DFT results

transition-state theory on r²SCAN+rVV10 predicts that tricarbonyl(2,3-dimethylbutadiene)ruthenium adsorbed on Cl-covered m-HfO₂(1̄11) (terminal: 2.3 nm⁻², bridging: 6.9 nm⁻²) (at a gas pressure of 10 Pa, in a 1.31 nm² simulation cell) (remark: not checked against measurements; includes the strain of a crowded layer) has a log10 of the equilibrium fractional coverage by the intact molecule, ignoring reactions (250 °C) of -9.1.
transition-state theory on optB88-vdW//r²SCAN+rVV10 predicts that bis(ethylcyclopentadienyl)ruthenium adsorbed on a full inhibitor layer of 2,2,6,6-tetramethyl-3,5-heptanedione (enol) (bound by Hthd → C11H19O2* + ½ H2; 1.7 per nm²) on bare TiN(100) slab (at a gas pressure of 10 Pa, in a 1.78 nm² simulation cell) (remark: not checked against measurements; its electronic state is in doubt; with estimated vibrations) has a log10 of the equilibrium fractional coverage by the intact molecule, ignoring reactions (250 °C) of -6.5.